DFT results

Sr2V2O7, (110) film, about 12 Å thick (on the ordered crystal's own axes) by HISS => calculated smallest direct gap 5.741 eV
Mo2W3S7Se3 (Cm), 2D form, thickness of 2 layers by HSE06+D3(BJ) => calculated smallest direct gap 1.611 eV, hole mass (harmonic mean over directions) 1.029 m_e